DFT results

According to PBEsol, LaTe2 [C2/m] (+1.5% uniaxial strain along [100], other dimensions held) (remark: without LO-TO splitting) has a maximum zone-center phonon frequency (no LO-TO splitting) of 148 1/cm. According to PBEsol, ordered CaSnSb0.5P0.5 [P4mm] (remark: without LO-TO splitting) has a maximum zone-center phonon frequency (no LO-TO splitting) of 325 1/cm. According to HSE06, AlPd2Mg2 [Immm] (remark: without LO-TO splitting) has a maximum zone-center phonon frequency (no LO-TO splitting) of 372 1/cm. At the r²SCAN level, Mo2Ti3 [R-3m] (under biaxial strain of +2% in the (0001) plane, other dimensions fixed) (remark: without LO-TO splitting) shows a maximum zone-center phonon frequency (no LO-TO splitting) of 241 1/cm. At the r²SCAN level, Al4Co3Rh [P4/mmm] (remark: without LO-TO splitting) shows a maximum zone-center phonon frequency (no LO-TO splitting) of 427 1/cm. At the PET-OMat-S (machine-learned potential) level, Li2NaPBr6 [R-3] (remark: without LO-TO splitting) shows a maximum zone-center phonon frequency (no LO-TO splitting) of 331 1/cm. At the rVV10 level, B2 barium telluride (remark: without LO-TO splitting) shows a maximum zone-center phonon frequency (no LO-TO splitting) of 70 1/cm. According to PET-OMat-S (machine-learned potential), ordered Mg1.5Hg0.5PbS3 [P3m1] (at the lattice parameters of Mg3Cd2HgS6) (remark: without LO-TO splitting) has a maximum zone-center phonon frequency (no LO-TO splitting) of 397 1/cm. According to PET-OMat-S (machine-learned potential), ordered Cd0.25Zn0.25Hg0.5S0.25Te0.75 [Amm2] (under biaxial strain of -2.4% in the (001) plane, other dimensions fixed) (remark: without LO-TO splitting) has a maximum zone-center phonon frequency (no LO-TO splitting) of 235 1/cm. According to PBEsol, Ga2InP2Sb [Imm2] (-0.75% [010] uniaxial strain) (remark: without LO-TO splitting) has a maximum zone-center phonon frequency (no LO-TO splitting) of 331 1/cm. At the PBEsol level, Al3WHf2 [R-3m] (+1.5% [0001] uniaxial strain) (remark: without LO-TO splitting) shows a maximum zone-center phonon frequency (no LO-TO splitting) of 496 1/cm. According to PBEsol, RuNiPd8V2 [C2/m] (+1.6% [010] uniaxial strain) (remark: without LO-TO splitting) has a maximum zone-center phonon frequency (no LO-TO splitting) of 247 1/cm.